Computed values

Calculations on WOI on Si-terminated tetragonal WSi2(112) with rev-vdW-DF2 yield a minimum adsorbate–surface W–Si distance of 2.52 Å, a d_min(W_ads-W_surf) of 3.17 Å, a minimum adsorbate–surface O–Si distance of 1.69 Å, a d_W–I of the adsorbed species of 2.67 Å and a d_W–O of the adsorbed species of 1.94 Å.